| Formula | Space group | Theory | Remark | KCuC$_2$–KCuSi$_2$ mixing energy (P4/mmm endmembers as reference) [meV atom⁻¹] |
|---|---|---|---|---|
| KCuSiC | P4mm, No. 99 | rVV10 | doubtful: it includes the strain energy of another functional's geometry | 208.0 |